compound  functional  remark  log₁₀[k_∞(100 °C)/(cm³ molec⁻¹ s⁻¹)]  log₁₀[k_∞(200 °C)/(cm³ molec⁻¹ s⁻¹)]  log₁₀[k_∞(300 °C)/(cm³ molec⁻¹ s⁻¹)]  log₁₀[k_∞(400 °C)/(cm³ molec⁻¹ s⁻¹)]
protolysis reaction Zn(C2H5)2(g) + (CH3)2NNH2(g) → Zn(CH3N(CH3)NH)(C2H5)(g) + C2H6(g)  transition-state theory with Eckart tunneling on PW6B95-D3(BJ)//ωB97X-D3(BJ)  the same calculation in ωB97M-V missed its lab check on rates  -27.7  -25.3  -23.6  -22.4